DFT results

| Compound | System | Functional | Remark | Result |
|---|---|---|---|---|
| H-covered Si(001)-2×1 | reaction Si2H6(g) + H* → Si2H5* + H2(g) (exchange with a surface group; the molecule's Si atom gives one of its own H atoms to the leaving group, and takes the surface's) at a surface Si atom, 2.36 nm² cell | transition-state theory on RPBE//r2SCAN+rVV10 | not checked against measurements | log rate (base 10, s⁻¹ per free site) with the gas at 1 Torr as the initial state, at 400 °C -13.8; log rate (base 10, s⁻¹ per free site) with the gas at 1 Torr as the initial state, at 600 °C -9.7; log rate (base 10, s⁻¹ per free site) with the gas at 1 Torr as the initial state, at 800 °C -7.1; log rate (base 10, s⁻¹ per free site) with the gas at 1 Torr as the initial state, at 1000 °C -5.3 |
| α-cristobalite SiO<sub>2</sub>(101) at a single-silanol coverage of 4.9 groups/nm² | etch step (*O)3GeF + HCl(g) → (*O)2GeClF + *OH (HCl breaking the Ge-O back bond; Ge in place of the reacting Si atom), lateral cell size: 1.63 nm² | transition-state theory on rev-vdW-DF2//r2SCAN+rVV10 | r2SCAN+rVV10 missed its lab check on barriers | log10 of the rate of passage through the TS in s⁻¹ per free site from the gas-phase reactant at 1 Torr and 25 °C -7.2; log10 of the rate of passage through the TS in s⁻¹ per free site from the gas-phase reactant at 1 Torr and 250 °C -3.0; log10 of the rate of passage through the TS in s⁻¹ per free site from the gas-phase reactant at 1 Torr and 600 °C -0.8; decadic logarithm of the barrier-crossing rate constant in s⁻¹ from the adsorbed state at 25 °C -1.5; decadic logarithm of the barrier-crossing rate constant in s⁻¹ from the adsorbed state at 250 °C 4.0 |